Computed values

## TiMn2 in P63/mmc, #194
DFT-r2SCAN results
ρ_calc: 6.16 g/cm^3
formation energy ΔEcp relative to the most competing phases: -46 meV per atom
E_coh: 3.85 eV per atom
DOS(EF): 0.56 per eV per atom

## antiperovskite Ni3CuN
DFT-r2SCAN results
ΔHf: -0.02 eV per atom

## V2RhSb3 in R-3c, #167
DFT-r2SCAN results
ΔHf: -0.27 eV per atom

## La2MnO4 in I4/mmm, #139
r2SCAN+rVV10 results
remark: the magnetic order is undecided
max. atomic moment: 3.65 μB
magnetisation μ0M: 0.55 T
unsigned degree of spin polarisation at EF: 29 %
energy of the lowest non-ferromagnetic order relative to the ferromagnetic state: 1 meV per magnetic atom

## CuHgSeI in P3m1, #156
r2SCAN+rVV10 results
average volume per atom: 28.0 Å^3/atom

## MgCuSi in P4/nmm, #129
DFT-r2SCAN results
calculated VBM–CBM gap: 0.00 eV

## CdMnCrO4 in C2/c, #15
r2SCAN+U results
ΔHf: -1.98 eV per atom

## Mn3Os in P1, #1
DFT-r2SCAN results
calculated VBM–CBM gap: 0.00 eV

## PuNi2Si2 in I4/mmm, #139
DFT-r2SCAN results
average volume per atom: 15.0 Å^3/atom

## MnFeN2 in P-4m2, #115
DFT-r2SCAN results
total magnetic moment per atom: 0.25 Bohr magnetons per atom

## LiMnRuBr6 in P312
r2SCAN+U results
ΔHf: -1.00 eV per atom

## MnTcI2Br4 in C2, #5
r2SCAN with spin-orbit coupling in second variation results
r2SCAN orbital moment on the atom with the largest magnetic moment: 0.016 μB

## YBS3 in Pna21, #33
DFT-r2SCAN results
ρ_calc: 3.38 g/cm^3
formation energy ΔEcp relative to the most competing phases: 24 meV per atom
E_coh: 5.26 eV per atom

## BeMnAl2O6 in Pmn21, #31
r2SCAN+U results
ΔHf: -2.85 eV per atom

## ScVC2 in P63/mmc, #194
DFT-r2SCAN results
ρ_calc: 4.69 g/cm^3
formation energy ΔEcp relative to the most competing phases: -36 meV per atom
E_coh: 6.63 eV per atom
DOS(EF): 0.32 per eV per atom

## Ba4CaIn2Sb in I4/mcm, #140
DFT-PBEsol results
ρ_calc: 5.09 g/cm^3
DOS(EF): 0.83 per eV per atom